Na23AuSi12O36 in P1, no. 1
functional: HSE06
calculated energy gap including spin-orbit interaction: 5.01 eV
ρ: 2.89 g cm⁻³
formation energy with respect to competing phases: 18 meV per atom

BaAu2O4 in Pnma, no. 62
functional: HSE06
calculated smallest valence-to-conduction band separation at the same k-point: 3.82 eV

Zn2Ga2S5 in P21, no. 4
functional: the study of doping limits (r2SCAN, against HSE06's band edges)
n-type doping limit (E_CBM − EF): 1.12 eV

W24Mo3TcGeAs(001) slab in P4mm, no. 99
functional: r²SCAN
surface energy: 0.55 J/m2

Ni11Ru11Al20Te2 in P-4m2, no. 115
functional: r²SCAN
formation enthalpy: -0.69 eV per atom

Li2Al2GeTe6 in I-42d
functional: r2SCAN+rVV10
shear modulus of elasticity: 12 GPa
Young's modulus: 33 GPa

chalcopyrite-type ZnGeP2, neutral Zn vacancy, at the Zn-rich extreme
functional: r²SCAN
E_form: 3.18 eV

Li3Cd28VSe32 in R3
functional: HSE06
calculated VBM–CBM gap: 1.29 eV

Ta2FeOsAl2(103) slab in P4/mmm, no. 123
functional: r²SCAN
electron work function: 4.53 eV

TaMo7Ge4Si12 in P4/mmm, no. 123, interstitial H
functional: r²SCAN
binding energy Eb of one inserted H atom: -0.68 eV
lattice volume expansion due to a single hydrogen interstitial: 3.1 Å3
Δμ_tot of the cell upon incorporation of a single H atom: 0.00 Bohr magnetons

Sc3Hg2N2 in R-3m, no. 166
functional: r²SCAN
ρ: 8.44 g cm⁻³
formation energy with respect to competing phases: 20 meV per atom
atomization energy per atom: 4.60 eV per atom
N(EF): 0.33 per eV per atom

CoPdPt2 in P4/mmm, no. 123
functional: r²SCAN
ρ: 16.02 g cm⁻³
formation energy with respect to competing phases: 37 meV per atom
atomization energy per atom: 5.14 eV per atom
N(EF): 0.95 per eV per atom